Calculated properties

Formula & Case & Functional & Remark & Result \\
\hline
the gas-phase ligand exchange Ru(Me-amd)2(CO)2 + Al(CH3)3 → Ru(Me-amd)(CH3)(CO)2 + Al(Me-amd)(CH3)2 & Me-amd: N,N'-dimethylacetamidinate & ωB97M-V//ωB97X-D3(BJ) & not checked against measurements & enthalpy of the singlet transition state for step 2 of 2 relative to the separated reactants at 298 K -85.9 kJ mol⁻¹ \\
gas-phase reaction SiCl3(CH2CH2CH3) + Si(NH2)4 → Si(NH2)3(NHSiCl2(CH2CH2CH3)) + HCl & second reactant: a molecular model of an amino group; surface modeled: silicon nitride & r2SCAN-D4//ωB97X-D3(BJ) & not checked against measurements & enthalpy of the singlet transition state for step 1 of 2 relative to the separated reactants at 298 K 23.4 kJ mol⁻¹ \\
gas-phase reaction of MoF6 with Al(N(CH3)2)3 giving Mo(N(CH3)2)F5 and Al(N(CH3)2)2F by ligand exchange & - & PBE0-D3(BJ)//ωB97X-D3(BJ) & not checked against measurements & enthalpy of the singlet transition state for step 2 of 2 relative to the separated reactants at 298 K -116.3 kJ mol⁻¹ \\
gas-phase silylation Ir(C2H4)2Cp + SiH4 → Ir(C2H4)2(SiH3) + CpH & - & PW6B95-D3(BJ)//ωB97X-D3(BJ) & not checked against measurements & enthalpy of the singlet transition state for step 2 of 2 relative to the separated reactants at 298 K 121.1 kJ mol⁻¹ \\
the gas-phase silylation PtCl2(CO)2 + SiH2Cl2 → Pt(SiHCl2)Cl(CO)2 + HCl & - & CCSD(T)//ωB97X-D3(BJ) & not checked against measurements; a lower saddle may exist; its basis overbinds saddles with such heavy atoms, so the barrier is probably too low & enthalpy of the singlet transition state for step 1 of 2 relative to the separated reactants at 298 K 116.4 kJ mol⁻¹ \\
reaction of MoO2I2 with N2H4 to form MoO2(NH2NH)I and HI in the gas phase & - & ωB97M-V//ωB97X-D3(BJ) & this method missed its lab check on activation energies & enthalpy of the singlet transition state for step 2 of 2 relative to the separated reactants at 298 K -2.7 kJ mol⁻¹ \\
gas-phase ligand exchange TiCpCl3 + Al(CH3)3 → Ti(CH3)CpCl2 + Al(CH3)2Cl & - & PW6B95-D3(BJ)//ωB97X-D3(BJ) & not checked against measurements & enthalpy of the singlet transition state for step 2 of 2 relative to the separated reactants at 298 K -7.2 kJ mol⁻¹ \\
gas-phase reaction Ru(C2H5)Cp(CO)2 + SiCl(OSiH3)3 → RuCpCl(CO)2 + Si(OSiH3)3(CH2CH3) & second reactant: a molecular model of a chloride; surface modeled: silica & PBE0-D3(BJ)//ωB97X-D3(BJ) & not checked against measurements & enthalpy of the singlet transition state for step 1 of 2 relative to the separated reactants at 298 K 156.3 kJ mol⁻¹ \\
gas-phase formation of Pt(SiH3)Cl(CO)2 and HCl from PtCl2(CO)2 and SiH4 by silylation & - & r2SCAN-D4//ωB97X-D3(BJ) & not checked against measurements & enthalpy of the singlet transition state for step 1 of 2 relative to the separated reactants at 298 K 98.5 kJ mol⁻¹ \\
gas-phase addition pathway from OsO4 + BH3 to OsH(O)3(BH2O) & - & ωB97M-V//ωB97X-D3(BJ) & not checked against measurements; DFT didn't confirm the whole path & enthalpy of the singlet transition state for step 2 of 2 relative to the separated reactants at 298 K -11.8 kJ mol⁻¹ \\
exchange reaction Pt(CH2CHCH2)2(g) + SiH2Cl2(g) → Pt(CH2CHCH2)Cl(g) + SiH2ClCH2CHCH2(g) & - & PW6B95-D3(BJ)//ωB97X-D3(BJ) & not checked against measurements & enthalpy of the singlet transition state for step 1 of 2 relative to the separated reactants at 298 K 71.5 kJ mol⁻¹ \\
the gas-phase ligand exchange CoCp2 + AlH3 → CoHCp + AlH2Cp & - & PW6B95-D3(BJ)//ωB97X-D3(BJ) & not checked against measurements; one step's saddle wasn't found in DFT & transition-state enthalpy at 298 K (relative to the separated reactants, doublet path, step 1 of 2) 20.0 kJ/mol \\
gas-phase formation of Rh(SiH3)Cl2 and HCl from RhCl3 and SiH4 by silylation & - & r2SCAN-D4//ωB97X-D3(BJ) & not checked against measurements; DFT didn't confirm the whole path; a ground state's spin is unsure; part of the path wasn't followed, so the barrier may be higher & transition-state enthalpy at 298 K (relative to the separated reactants, triplet path) -69.4 kJ/mol \\
gas-phase ligand exchange WH2Cp2 + AlCl3 → WH2CpCl + AlCpCl2 & - & ωB97M-V//ωB97X-D3(BJ) & not checked against measurements; DFT didn't confirm the whole path & enthalpy of the singlet transition state for step 1 of 2 relative to the separated reactants at 298 K 47.8 kJ mol⁻¹ \\
gas-phase reaction Al(CH3)3 + Si(OH)3(Si(OH)3) → Al(Si(OH)3)(CH3)2 + Si(OH)3(CH3) & second reactant: a molecular model of an oxygen vacancy, which is an Si-Si bond; surface modeled: silica & PW6B95-D3(BJ)//ωB97X-D3(BJ) & not checked against measurements; another of the model's groups binds in the highest saddle, which may lie too low & enthalpy of the singlet transition state for step 2 of 2 relative to the separated reactants at 298 K 49.0 kJ mol⁻¹ \\
gas-phase silylation Ir(CH2CHCHCH2)Cp + SiH4 → Ir(CH2CHCHCH2)(SiH3) + CpH & - & PW6B95-D3(BJ)//ωB97X-D3(BJ) & not checked against measurements & enthalpy of the singlet transition state for step 2 of 2 relative to the separated reactants at 298 K 111.0 kJ mol⁻¹ \\
exchange reaction MoO2Br2(g) + BCl3(g) → MoO2BrCl(g) + BBrCl2(g) & - & ωB97M-V//ωB97X-D3(BJ) & not checked against measurements & enthalpy of the singlet transition state for step 2 of 2 relative to the separated reactants at 298 K 46.9 kJ mol⁻¹ \\
gas-phase ligand exchange CoCp2 + AlCl3 → CoCpCl + AlCpCl2 & - & PW6B95-D3(BJ)//ωB97X-D3(BJ) & not checked against measurements; spin-contaminated & transition-state enthalpy at 298 K (relative to the separated reactants, doublet path, step 1 of 2) -6.5 kJ/mol \\
exchange reaction VCl4(g) + Al(CH3)3(g) → V(CH3)Cl3(g) + Al(CH3)2Cl(g) & - & r2SCAN-D4//ωB97X-D3(BJ) & not checked against measurements; part of the path wasn't followed, so the barrier may be higher & transition-state enthalpy at 298 K (relative to the separated reactants, doublet path) -19.2 kJ/mol \\
exchange reaction WOCl4(g) + Al(CH3)3(g) → WO(CH3)Cl3(g) + Al(CH3)2Cl(g) & - & r2SCAN-D4//ωB97X-D3(BJ) & not checked against measurements & enthalpy of the singlet transition state for step 2 of 2 relative to the separated reactants at 298 K -28.2 kJ mol⁻¹ \\
gas-phase abstraction reaction of NiCl2 with CH3 to give NiCl and CH3Cl & - & PBE0-D3(BJ)//ωB97X-D3(BJ) & the same calculation in ωB97M-V missed its lab check on activation energies & transition-state enthalpy at 298 K (relative to the separated reactants, doublet path, step 1 of 2) -35.5 kJ/mol \\
gas-phase reaction Hf(N(CH3)2)3Cp + SiH(NH2)3 → HfH(N(CH3)2)2Cp + Si(NH2)3(N(CH3)2) & second reactant: a molecular model of a hydride on nitride; surface modeled: silicon nitride & r2SCAN-D4//ωB97X-D3(BJ) & not checked against measurements & enthalpy of the singlet transition state for step 2 of 2 relative to the separated reactants at 298 K 29.0 kJ mol⁻¹ \\
the gas-phase oxygen transfer CoCp(CO) + N2O → CoOCp(CO) + N2 & - & PW6B95-D3(BJ)//ωB97X-D3(BJ) & the same calculation in ωB97M-V missed its lab check on activation energies; part of the path wasn't followed, so the barrier may be higher & H(TS) − H(separated reactants) at 298 K for triplet step 2 of 2 54.0 kJ mol⁻¹ \\
gas-phase reaction of Ru(dmbd)(CO)2 with CH4 yielding RuH(dmbd)(CH3)(CO)2 via oxidative addition & dmbd: 2,3-dimethylbutadiene & r2SCAN-D4//ωB97X-D3(BJ) & the same calculation in ωB97M-V missed its lab check on activation energies & enthalpy of the singlet transition state for step 1 of 2 relative to the separated reactants at 298 K 36.2 kJ mol⁻¹ \\
the gas-phase reaction HfCp2Cl2 + SiH(OSiH3)3 → HfHCp2Cl + SiCl(OSiH3)3 & second reactant: a molecular model of a hydride; surface modeled: silica & PBE0-D3(BJ)//ωB97X-D3(BJ) & not checked against measurements; part of the path wasn't followed, so the barrier may be higher & H(TS) − ΣH(isolated reactants) at 298 K for the singlet path 77.0 kJ mol⁻¹ \\
the gas-phase insertion SiHCl3 + SiH2 → SiH3SiCl3 & - & CCSD(T)//ωB97X-D3(BJ) & the same calculation in ωB97M-V missed its lab check on activation energies; part of the path wasn't followed, so the barrier may be higher & enthalpy of the singlet transition state for step 2 of 2 relative to the separated reactants at 298 K -13.8 kJ mol⁻¹ \\
exchange reaction BBr3(g) + AlCl3(g) → BBr2Cl(g) + AlBrCl2(g) & - & CCSD(T)//ωB97X-D3(BJ) & not checked against measurements; its basis overbinds saddles with such heavy atoms, so the barrier is probably too low & enthalpy of the singlet transition state for step 1 of 2 relative to the separated reactants at 298 K -20.5 kJ mol⁻¹ \\
gas-phase ligand exchange Ru(EtCp)(dmpd) + Al(CH3)3 → Ru(dmpd)(CH3) + Al(EtCp)(CH3)2 & dmpd: 2,4-dimethylpentadienyl & PBE0-D3(BJ)//ωB97X-D3(BJ) & not checked against measurements & enthalpy of the singlet transition state for step 1 of 2 relative to the separated reactants at 298 K 120.0 kJ mol⁻¹ \\
the gas-phase ligand exchange TiI4 + Al(N(CH3)2)3 → Ti(N(CH3)2)I3 + Al(N(CH3)2)2I & - & ωB97M-V//ωB97X-D3(BJ) & not checked against measurements; part of the path wasn't followed, so the barrier may be higher & H(TS) − ΣH(isolated reactants) at 298 K for the singlet path -16.2 kJ mol⁻¹ \\
reaction of TaBr5 with N2H4 to form Ta(NH2NH)Br4 and HBr in the gas phase & - & r2SCAN-D4//ωB97X-D3(BJ) & the same calculation in ωB97M-V missed its lab check on activation energies & enthalpy of the singlet transition state for step 2 of 2 relative to the separated reactants at 298 K -58.7 kJ mol⁻¹ \\
gas-phase oxidative addition Mo(CH2CHCH2)Cp(CO) + Si2H6 → Mo(CH2CHCH2)(SiH3)2Cp(CO) & - & PW6B95-D3(BJ)//ωB97X-D3(BJ) & the same calculation in ωB97M-V missed its lab check on activation energies; part of the path wasn't followed, so the barrier may be higher & enthalpy of the singlet transition state for step 2 of 2 relative to the separated reactants at 298 K -131.7 kJ mol⁻¹ \\
exchange reaction Rh(CH2CHCH2)3(g) + AlCl3(g) → Rh(CH2CHCH2)2Cl(g) + Al(CH2CHCH2)Cl2(g) & - & PBE0-D3(BJ)//ωB97X-D3(BJ) & not checked against measurements & enthalpy of the singlet transition state for step 1 of 2 relative to the separated reactants at 298 K -56.5 kJ mol⁻¹ \\